| compound | space group | case | functional | result | experimental value |
|---|---|---|---|---|---|
| MoGeBi | C2/m | spin polarisation off | r2SCAN+rVV10 | density 9.85 g/cm³; cohesive energy 4.25 eV/atom; states at Fermi level 0.434 per eV per atom | - |
| IrOs2O6 | P42/mnm | - | DFT (PBEsol) | density 11.72 g/cm³; energy above competing phases -2 meV/atom; states at Fermi level 0.54 per eV per atom | - |
| Mn3RuGaSb5 | R3m | - | r2SCAN+rVV10 | density 6.98 g/cm³; energy above competing phases 138 meV/atom; cohesive energy 3.54 eV/atom; states at Fermi level 0.39 per eV per atom | - |
| VSb3S6 | Pmn21 | - | r2SCAN+rVV10 | density 4.40 g/cm³; energy above competing phases 41 meV/atom; cohesive energy 3.69 eV/atom | - |
| K5SiN3 | C2/m | spin polarisation off | r2SCAN meta-GGA | density 1.88 g/cm³; cohesive energy 2.75 eV/atom; states at Fermi level 0.79 per eV per atom | - |
| BaHfSnTe5 | P21/m | - | r2SCAN meta-GGA | density 5.93 g/cm³; energy above competing phases 110 meV/atom; cohesive energy 3.76 eV/atom | - |
| Ga3N2 | Pm | - | r2SCAN meta-GGA | density 6.09 g/cm³; energy above competing phases 34 meV/atom; cohesive energy 4.11 eV/atom; states at Fermi level 0.07 per eV per atom | - |
| Pd4Hg5Te | P-4m2 | - | r2SCAN+rVV10 | density 12.78 g/cm³; energy above competing phases 58 meV/atom; cohesive energy 2.59 eV/atom; states at Fermi level 0.40 per eV per atom | - |
| Bi2FePdO6 | P1 | - | r2SCAN+U+rVV10 | density 8.74 g/cm³; energy above competing phases 34 meV/atom | - |
| MnWO3(SeO4) | P21/c | - | r2SCAN+U+rVV10 | density 5.62 g/cm³; energy above competing phases 59 meV/atom | - |
| ordered Sn0.375Ge0.625 | Ama2 | - | r2SCAN meta-GGA | density 5.48 g/cm³; energy above competing phases 37 meV/atom; cohesive energy 3.61 eV/atom; states at Fermi level 0.01 per eV per atom | - |
| BiGeRuO7 | P-1 | - | r2SCAN+rVV10 | density 5.85 g/cm³; energy above competing phases 88 meV/atom; cohesive energy 4.56 eV/atom; states at Fermi level 0.10 per eV per atom | - |
| LaRuSiO5 | P21 | spin polarisation off | r2SCAN meta-GGA | density 6.04 g/cm³; cohesive energy 6.26 eV/atom | - |
| CuHgPCl | P2/m | - | r2SCAN+rVV10 | density 6.61 g/cm³; energy above competing phases 52 meV/atom; cohesive energy 2.82 eV/atom | - |
| Mg2ZnO3 | Imm2 | - | r2SCAN meta-GGA | density 3.79 g/cm³; cohesive energy 4.67 eV/atom | - |
| ZnSc2CrO6 | C2/c | - | r2SCAN+U | density 4.37 g/cm³; energy above competing phases 137 meV/atom | - |
| MoO3 | Im-3 | no spin | r2SCAN+U | density 4.73 g/cm³ | MoO3 (molybdite, orthorhombic, Pnma): density = 4.692 g/cm³ (294 K) |
| CuCF6 | P21 | - | r2SCAN+rVV10 | density 3.34 g/cm³; energy above competing phases 11 meV/atom; cohesive energy 4.10 eV/atom | - |
| Fe3O4 | R-3m | - | r2SCAN meta-GGA | density 5.26 g/cm³; cohesive energy 5.26 eV/atom; states at Fermi level 0.31 per eV per atom | Fe3O4 (Fd-3m): cohesive energy = 3364 kJ/mol (298.15 K, atomisation enthalpy at 298 K); Fe3O4 (inverse spinel, Fd-3m): density = 5.2 g/cm³ |
| Pb2TiO5 | Ima2 | - | r2SCAN meta-GGA | density 8.21 g/cm³; energy above competing phases 24 meV/atom; cohesive energy 4.99 eV/atom | - |
| BiGaCl6 | Cm | - | rev-vdW-DF2 | density 3.41 g/cm³; energy above competing phases 40 meV/atom | - |
| NbVO4F2 | P21/c | - | r2SCAN meta-GGA | density 3.24 g/cm³; energy above competing phases 17 meV/atom; cohesive energy 5.89 eV/atom | - |
| Be2(NO3)3F | C2 | - | r2SCAN+rVV10 | density 1.55 g/cm³; energy above competing phases 7 meV/atom; cohesive energy 4.35 eV/atom | - |
| CaCdVO3Te | P21/m | - | r2SCAN meta-GGA | density 4.52 g/cm³; energy above competing phases 105 meV/atom; cohesive energy 4.88 eV/atom | - |
| Nb4AlC2 | Cmcm | - | r2SCAN meta-GGA | density 7.14 g/cm³; energy above competing phases 46 meV/atom; cohesive energy 6.91 eV/atom; states at Fermi level 0.41 per eV per atom | - |
| MgInSi | P-1 | - | r2SCAN meta-GGA | density 4.20 g/cm³; energy above competing phases 55 meV/atom; cohesive energy 2.98 eV/atom; states at Fermi level 0.26 per eV per atom | - |
| PON | I212121 | - | r2SCAN meta-GGA | density 2.72 g/cm³; energy above competing phases -56 meV/atom; cohesive energy 4.96 eV/atom | - |
| Ga2MoSe6 | P21/c | - | r2SCAN+rVV10 | density 5.13 g/cm³; energy above competing phases 50 meV/atom; cohesive energy 3.73 eV/atom | - |
| GeN | P-1 | - | r2SCAN meta-GGA | density 5.26 g/cm³; energy above competing phases 67 meV/atom; cohesive energy 4.41 eV/atom; states at Fermi level 0.04 per eV per atom | - |
| YIrO4 | P21/c | - | r2SCAN meta-GGA | density 7.88 g/cm³; cohesive energy 5.87 eV/atom | - |
| Nb7V2O9 | P4/mmm | - | r2SCAN meta-GGA | density 6.84 g/cm³; energy above competing phases 33 meV/atom; cohesive energy 6.64 eV/atom; states at Fermi level 0.41 per eV per atom | - |
| CaY2Po4 | P2/m | - | r2SCAN+rVV10 | density 6.87 g/cm³; energy above competing phases 14 meV/atom; cohesive energy 4.37 eV/atom | - |